the gas-phase ligand exchange Rh(acac)(cod) + Al(CH3)2Cl → Rh(cod)Cl + Al(acac)(CH3)2, acac: acetylacetonate, cod: 1,5-cyclooctadiene by transition-state theory with Eckart tunneling on r2SCAN-D4//ωB97X-D3(BJ) (remark: not checked against measurements; overstated, as the saddle lies below the reactants) => log10(k_∞/cm³ molecule⁻¹ s⁻¹) at 100 °C -12.0, log10(k_∞/cm³ molecule⁻¹ s⁻¹) at 200 °C -13.0, log10(k_∞/cm³ molecule⁻¹ s⁻¹) at 300 °C -13.5, log10(k_∞/cm³ molecule⁻¹ s⁻¹) at 400 °C -13.9
O vacancy near the interface of HfO2/SiO2 on Si(001) (model 2), 2.8 Å into the amorphous SiO2 from interface 3, the second interface of SiO2 with HfO2, at a site bonded to 2 Si, Fermi level at the VBM of Si, against O2 molecules by r2SCAN (remark: one site in one model; not converged with the cell's size; not checked against measurements) => defect formation energy in charge state +2 7.54 eV
amorphous oxide of Ga and Zn in the atomic ratio 1:5, O atom (bonded to 1 Ga and 2 Zn; 3.92 Å from the defect) at interstitial H (charge +1; as a hydroxyl; nearest metals Zn at 2.3 Å, Zn at 2.3 Å, Zn at 2.5 Å, Zn at 2.6 Å and Zn at 2.6 Å) by r2SCAN (remark: not checked against measurements; a learned potential made the glass; without the cell's charged background, about 0.2 eV higher per unit of positive charge; with the core hole its sign may differ) => initial-state O 1s core-level shift (CLS) from the mean O binding energy in the defect-free film -0.20 eV, initial-state oxygen 1s core-electron binding energy minus that of the same atom without the defect 0.05 eV
ScF3 (bulk) in Pm-3m, etch reaction ScF3(s) + N2H4(g) → ScF3(N2H4)(g) by r2SCAN+rVV10 => overall reaction energy per atom removed 2.21 eV
HF-mediated Si–N bond cleavage in the Si(NH2)3-NH2 cluster model of SiN_x in water, microsolvated by 4 extra waters, 1 mol/L etchant, associative route, not the most favorable path found by ωB97M-V/C-PCM//B3LYP-D4 (remark: this method missed its lab check; ωB97M-V's Si-N barriers are far below those from measured etch rates) => overall free-energy barrier ΔG‡ (25 °C, largest climb from the reactants or any earlier minimum) 33.4 kJ/mol
dissociation of adsorbed Mo(CH2CHCH2)4 into adsorbed Mo(CH2CHCH2)3(CH2CHCH) and H on H-precovered Mo(110) (11.4 H atoms per nm²), in-plane cell area 1.75 nm² by optB88-vdW//rev-vdW-DF2 (remark: the same calculation in rev-vdW-DF2 missed its lab check on clean surfaces' barriers; any barrier to entering the layer is left out) => E_TS relative to the gas-phase reactant -0.96 eV
clean (0001) surface of β-Si3N4, C atom (in C11H22HfN3; bonded to 3 H and N; one of 6 alike) of reacted HfCp(NMe2)3 (split into C11H22HfN3 (on N and Si) and H (on N)), adsorbate coverage of 0.67 per nm² by HSE06 ΔSCF on r2SCAN+rVV10 geometries (remark: not checked against measurements; the surface is metastable, as it has a lower form; other products may be lower) => ΔBE(C 1s) vs. C bonded to 3 H and 1 N in HfCp(NMe2)3(g) 0.22 eV
bromellite (BeO), Ag interstitial defect (Ag_i), growth conditions chosen to minimise the dopant's formation energy, Ag chemical potential 0 eV referenced to the element by r2SCAN with HSE06 band edges (remark: a lower state may be missing; the guest may have taken a host atom's site; not checked against measurements) => defect formation energy at the valence band maximum (q = 0) 12.80 eV, defect formation energy at the valence band maximum (q = -1) 20.05 eV
near-interface oxygen vacancy in the Al2O3/Ga-terminated GaAs(001) stack, 0.1 Å into the amorphous Al2O3 from interface 1, the upper cation-terminated (001) face of GaAs against Al2O3 by HISS (remark: one site in one model; a metastable level in HSE06; includes a wider rearrangement of the stack; the same calculation in HSE06 missed its lab check) => trap energy E_T − E_V for the +1/0 transition, with respect to the GaAs valence band 1.27 eV
Al(Me-amd)I2 adsorbed on Al/Ni-terminated NiAl(110), Me-amd: N,N'-dimethylacetamidinate by r2SCAN+rVV10//rev-vdW-DF2 (remark: the same calculation in rev-vdW-DF2 missed its lab check on binding energies; some starts fell apart, so it may be short-lived) => harmonic Gibbs free energy of adsorption at 10 Pa and 200 °C -0.26 eV, harmonic Gibbs free energy of adsorption at 10 Pa and 300 °C 0.08 eV
As dangling bond (backed by three Ga) with added OH near the interface of HfO2 on GaAs(110), interface 2: lower (110) face of GaAs abutting HfO2, 1.1 Å into GaAs by TASK (remark: one site in one model; a lower structure may be missing; the passivant doesn't stay bonded at the defect; the defect moves or rebonds away from this site; its depth differs with its charge; the same calculation in HSE06 missed its lab check) => trap energy E_T − E_V for the -1/-2 transition, with respect to the GaAs valence band 0.22 eV
hydroxylated bixbyite In2O3(111) with 3.4 bridging OH/nm², reaction O-H* + (O)2InMe* → (O)3In* + CH4 (later ligand exchange; following O-H* + InMe3 → O-InMe2* + CH4 and then O-H* + O-InMe2* → (O)2InMe* + CH4; the grafted In is bonded to three O of the surface), A = 1.78 nm² per surface cell by HSE06-D3(BJ)//r2SCAN+rVV10 (remark: not checked against measurements) => reaction energy to separated products at the most favourable site found 2.84 eV